Task: estimate the r2SCAN meta-GGA result for SnGe₆Si (space group P3m1) (under 1 GPa pressure).
Answer: volume change -1.405 %

Task: estimate the r2SCAN meta-GGA result for 15R-SiC (under 15 GPa pressure).
Answer: volume change -5.714 %

Task: estimate the r2SCAN meta-GGA result for In₂AlP₂As (space group I4̄m2) (under 2 GPa pressure).
Answer: volume change -2.601 %

Task: estimate the r2SCAN meta-GGA result for BaHfAs₂O₈ (space group C2/m) (under 8 GPa pressure).
Answer: volume change -13.72 %

Q: What does r2SCAN meta-GGA give for VTiSiC₃ (space group P3m1) (under 6 GPa pressure)?
A: The volume change is -2.816 %.

Task: estimate the HSE06 hybrid DFT result for Cd3Hg2Zn3S8 (space group P3m1) (at 3 GPa).
Answer: volume change -4.255 %

Task: estimate the r2SCAN meta-GGA result for MgZnO₂ (space group P4/nmm) (under 1.5 GPa pressure).
Answer: volume change -0.808 %

Q: What does r2SCAN meta-GGA give for fct FePt (under 6 GPa pressure)?
A: The volume change is -2.528 %.

Task: estimate the r2SCAN meta-GGA result for GaN (space group P42/mnm) (at 4 GPa).
Answer: volume change -2.056 %

Q: What does r2SCAN meta-GGA give for In₃NPAs (space group P3m1) (under 1 GPa pressure)?
A: The volume change is -1.306 %.

Task: estimate the DFT (PBEsol) result for InGaP₂ (space group P3m1) (under 1 GPa pressure).
Answer: volume change -1.315 %

Q: What does r2SCAN+D3(BJ) give for ZrSn2S4Se2 (space group P3m1) (at 4 GPa)?
A: The volume change is -9.010 %.

Q: What does r2SCAN meta-GGA give for CdPdAu₆ (space group I4/mmm) (under 2 GPa pressure)?
A: The volume change is -1.296 %.

Q: What does r2SCAN meta-GGA give for Zr₂CO (space group R3̄m) (under 2 GPa pressure)?
A: The volume change is -0.928 %.

Q: What does r2SCAN meta-GGA give for In₅As₄Sb (space group R3m) (under 1 GPa pressure)?
A: The volume change is -1.764 %.

Q: What does HSE06 hybrid DFT give for Cu2ZnBr4 (space group P-42m) (at 4.5 GPa)?
A: The volume change is -12.71 %.

Q: What does r2SCAN meta-GGA give for ZnSiAs₂ (space group R3m) (under 3 GPa pressure)?
A: The volume change is -3.832 %.

Task: estimate the r2SCAN meta-GGA result for MgZnSe₂ (space group P4̄m2) (under 6 GPa pressure).
Answer: volume change -8.253 %

Q: What does HSE06 hybrid DFT give for H₄NF-I (under 3 GPa pressure)?
A: The volume change is -7.646 %.

Q: What does DFT (PBEsol) give for KNi2Se2 (space group I4/mmm) (at 4 GPa)?
A: The volume change is -7.045 %.

Q: What does r2SCAN meta-GGA give for CsK₂Cu₃As₂ (space group R3̄m) (under 4 GPa pressure)?
A: The volume change is -10.76 %.

Task: estimate the r2SCAN meta-GGA result for TiAs (space group P63/mmc) (at 2.5 GPa).
Answer: volume change -1.884 %

Task: estimate the HSE06 hybrid DFT result for MgZn3Se2Te2 (space group P3m1) (at 2 GPa).
Answer: volume change -3.693 %

Task: estimate the r2SCAN meta-GGA result for MgHg₃ZnTe₅ (space group R3m) (under 3 GPa pressure).
Answer: volume change -6.116 %

Task: estimate the r2SCAN meta-GGA result for GaAlN₂ (space group P4̄m2) (under 5 GPa pressure).
Answer: volume change -2.323 %

Q: What does r2SCAN meta-GGA give for Sr₂Cr₃As₂O₂ (space group I4̄m2) (under 8 GPa pressure)?
A: The volume change is -8.588 %.

Task: estimate the r2SCAN meta-GGA result for Ruddlesden-Popper Ba₂ZrO₄ (under 12 GPa pressure).
Answer: volume change -8.042 %

Q: What does r2SCAN meta-GGA give for PdNi₂InSb (space group P3m1) (under 5 GPa pressure)?
A: The volume change is -3.366 %.

Task: estimate the r2SCAN meta-GGA result for Al₂PAs (space group P4̄m2) (under 1 GPa pressure).
Answer: volume change -1.161 %

Q: What does r2SCAN meta-GGA give for In₃AlAs₂Sb₂ (space group P3m1) (under 4 GPa pressure)?
A: The volume change is -6.497 %.

Q: What does r2SCAN+D3(BJ) give for HfPtSSe₃ (space group P3m1) (under 3 GPa pressure)?
A: The volume change is -6.956 %.

Task: estimate the r2SCAN meta-GGA result for B2NP (space group I-42d) (at 1.5 GPa).
Answer: volume change -0.607 %